{"compound": "Sb6SeS5", "space_group": "P1, #1", "system": "P = 2 GPa", "method": "r2SCAN+D3(BJ)", "DOS within ~0.4 eV of EF [states/eV per atom]": 0.135}
{"compound": "ZrAl4GeS10", "space_group": "Amm2, #38", "system": "biaxial ε∥ = -1%, (100) plane", "method": "hybrid DFT (HSE06)", "theoretical lowest direct band-gap energy E_dir [eV]": 1.560}